DFT results

compound; symmetry; theory; energy relative to the P6222 structure [meV/atom]
low quartz (SiO₂); -; r2SCAN; -8.24
SnO₂; P3₁21; MACE-MPA-0+D3(BJ) (machine-learned potential); -89.75